Calculated properties

With hybrid DFT (HSE06), we obtain for the point defect Liᵢ in Ga₃AlP₄ (space group P4̄3m, no. 215) (alloy with an ordered atomic arrangement) (remark: a lower state may be missing; this method missed its lab check) a highest stable charge state of 1 e and a minimum stable charge q_min of 0.00 e.
With hybrid DFT (HSE06), we obtain for I on Sb's site in zinc-blende GaSb (space group F-43m) (remark: a further charge may be stable) a highest stable charge state of 2 e and a minimum stable charge q_min of 0.00 e.
Calculations on the point defect Hf_Cd in zinc blende CdTe (space group F4̄3m, no. 216) with DD-RSH-CAM yield a highest stable charge state of 2 e and a minimum stable charge q_min of 0.00 e.
With DD-RSH-CAM, we obtain for the point defect Kᵢ in InSb-I (remark: a lower state may be missing; this method missed its lab check) a highest stable charge state of 1 e and a minimum stable charge q_min of 0.00 e.
Calculations on the point defect Sr_Ga in ZnInGaO₄ (space group R3m, no. 160) with hybrid DFT (HSE06) (remark: the carriers may be the host's own; a charge may not be stable; not checked against measurements) yield a highest stable charge state of 1 e.
With hybrid DFT (HSE06), we obtain for Li on Al's site in InAl7N8 (space group Cm) (an ordered alloy, on the 2a site with 4 N neighbours at a mean 1.91 Å) (remark: a lower state may be missing; a charge may not be stable; a further charge may be stable) a highest stable charge state of 4 e.
Calculations on the point defect Si_Te in Mg₃CdTe₄ (space group P4̄3m, no. 215) (alloy with an ordered atomic arrangement) with r2SCAN+rVV10 with HSE06 band edges (remark: a further charge may be stable; a charge may not be stable) yield a highest stable charge state of 4 e.
Calculations on substitutional bismuth on the aluminum site in cubic aluminum antimonide with r2SCAN+rVV10 with HSE06 band edges (remark: a charge may not be stable) yield a highest stable charge state of 2 e.
Calculations on the point defect P_Sb in stibnite Sb₂S₃ (Wyckoff 4c, CN = 6 (S), d_avg = 2.84 Å) with DD-RSH-CAM (remark: a lower state may be missing) yield a highest stable charge state of 2 e.
Calculations on the point defect W_Zn in inverse spinel Zn₂SnO₄ (space group P4₁22, no. 91) (Wyckoff 4a site, 6-fold coordinated by O, mean neighbour distance 2.13 Å) with r2SCAN with HSE06 band edges (remark: a lower state may be missing; a further charge may be stable) yield a highest stable charge state of 4 e and a minimum stable charge q_min of 1 e.
With DD-RSH-CAM, we obtain for Rh on Mg's site in rutile MgF2 (space group P42/mnm) (remark: a further charge may be stable; the carriers may be the host's own; a charge may not be stable) a highest stable charge state of 2 e.
Calculations on the point defect Ba_Ti in macedonite (PbTiO₃) with DD-RSH-CAM (remark: a further charge may be stable) yield a highest stable charge state of 0.00 e and a minimum stable charge q_min of -2 e.
Calculations on the point defect Ce_Y in YAl₃N₄ (space group Cm, no. 8) (alloy with an ordered atomic arrangement) with hybrid DFT (HSE06) (remark: not checked against measurements) yield a highest stable charge state of 1 e and a minimum stable charge q_min of 0.00 e.
With hybrid DFT (HSE06), we obtain for the point defect Pb_Mg in MgZnO₂ (space group Pmc2₁, no. 26) (alloy with an ordered atomic arrangement) (remark: a further charge may be stable) a highest stable charge state of 2 e and a minimum stable charge q_min of 0.00 e.
With r2SCAN with HSE06 band edges, we obtain for the point defect Br_S in zinc blende CdS (remark: a further charge may be stable; this method missed its lab check) a highest stable charge state of 1 e and a minimum stable charge q_min of 0.00 e.
With hybrid DFT (HSE06), we obtain for the point defect H_Se in rock salt PbSe (remark: a further charge may be stable; this method missed its lab check) a highest stable charge state of 1 e and a minimum stable charge q_min of 0.00 e.
Calculations on the point defect Cu_Al in luzonite Ga₃AlAs₄ (alloy with an ordered atomic arrangement) with DD-RSH-CAM (remark: this method missed its lab check) yield a highest stable charge state of 0.00 e and a minimum stable charge q_min of -2 e.
Calculations on the point defect Cl_Te in BiSbTe₃ (space group P2/m, no. 10) (site 1e of an ordered alloy, neighbours 2×Sb and 4×Bi, ⟨d⟩ = 3.23 Å) with DD-RSH-CAM (remark: a further charge may be stable; this method missed its lab check) yield a highest stable charge state of 1 e and a minimum stable charge q_min of 0.00 e.
Calculations on the point defect Auᵢ in tetragonal GeO₂ with DD-RSH-CAM (remark: a lower state may be missing; a further charge may be stable; this method missed its lab check) yield a highest stable charge state of 5 e and a minimum stable charge q_min of 0.00 e.
Calculations on the point defect K_Ga in GaAl₃P₄ (space group P4̄3m, no. 215) (alloy with an ordered atomic arrangement) with hybrid DFT (HSE06) (remark: a further charge may be stable) yield a highest stable charge state of 1 e and a minimum stable charge q_min of -2 e.
With DD-RSH-CAM, we obtain for the point defect Si_Al in MgAl₂O₄ spinel (remark: a lower state may be missing; a further charge may be stable; this method missed its lab check) a highest stable charge state of 1 e and a minimum stable charge q_min of -1 e.
Calculations on Mg on Y's site in YAG (Y3Al5O12) (space group Ia-3d) with DD-RSH-CAM (remark: a further charge may be stable; this method missed its lab check) yield a highest stable charge state of 2 e.
With DD-RSH-CAM, we obtain for the point defect Sn_S in Ge₄Se₃S (space group P1̄, no. 2) (alloy with an ordered atomic arrangement) (remark: a further charge may be stable; a charge may not be stable) a highest stable charge state of 4 e.
With hybrid DFT (HSE06), we obtain for the point defect Sc_Pb in galena (PbS) (remark: a further charge may be stable; this method missed its lab check) a highest stable charge state of 1 e and a minimum stable charge q_min of 0.00 e.